Calculated properties

Within HSE06-D3(BJ)//r2SCAN+rVV10, the reaction O-Al(OMe)2* + H2O → O-Al(OH)(OMe)* + MeOH (co-reactant's ligand exchange; following O-H* + Al(OMe)3 → O-Al(OMe)2* + MeOH; the grafted Al is bonded to one O and one OH of the surface) on (101) face of α-cristobalite (SiO<sub>2</sub>) bearing 4.9 single silanols (≡Si–OH) per square nanometre (1.63 nm² cell) (remark: not checked against measurements) is found to have a reactant adsorption energy (negative if bound) of -0.98 eV, an E(separated products) − E(separated reactants) of 1.05 eV, an overall reaction energy at the most favourable site found (isolated reactants → isolated products) of 0.00 eV, an E(adsorbed products before desorption) − E(separated reactants) of -0.75 eV and a gaseous product desorption energy of 1.80 eV.
the aqueous cleavage of the Si-C bond of Si(OH)2F-CH3 (a cluster model of a low-k organosilicate) by water (helped by ethylenediamine) (3 further explicit waters, etchant at 1 mol/L, associative path) was studied in PBE0-D3(BJ)/SMD//B3LYP-D4 (remark: this method missed its lab check), where its ΔG‡(25 °C, largest rise from reactants or any earlier minimum) equals 134.3 kJ/mol and its log10(k<sub>Eyring</sub>/s⁻¹) per bond at 25 °C with 1 mol/L etchant equals -10.7.